DFT results

| Crystal | Case | Method | Remark | Permittivity between fields of ±1 MV/cm (normal to the film) | Polarization induced by 1 MV/cm (normal to the film) [μC/cm²] | Energy density stored at 1 MV/cm (normal to the film) [J/cm³] |
|---|---|---|---|---|---|---|
| rutile modification of TiO2 | (001)-oriented film under 0% biaxial strain, space group P42/mnm, axes of the ideal rutile cell with a ≤ b, single domain, 0 K, constant strain | r2SCAN+rVV10 with PBEsol's Born charges and ε∞ | this method missed its lab check; undoped rutile TiO2 comes out much too soft | 304 | 26.83 | 11.29 |